First-principles data

Crystal & Case & Method & Remark & Result \\
\hline
isolated slab with 7 metal-atom layers built from bulk P21/c Hf$_{0.5}$Zr$_{0.5}$O$_2$ in the (100) orientation & clean surfaces, Hf and Zr occupying alternate lattice planes & r2SCAN+rVV10 & not checked against measurements & layer-resolved ECoN, cation layer 7 from the higher-E$_{vac}$ surface 4.7 \\
free-standing HfO$_2$ slab (parent phase: polar orthorhombic Pca21, orientation: (101), cation layers: 8) & polar c axis, 1 O adsorbed as peroxide per 36 Å² cell on each surface & r2SCAN+rVV10 & not checked against measurements; it may have no barrier to the lower form; only metastable & effective coordination number in cation layer 7, counted from the positively polarized surface 6.1; effective coordination number in cation layer 8, counted from the positively polarized surface 5.7 \\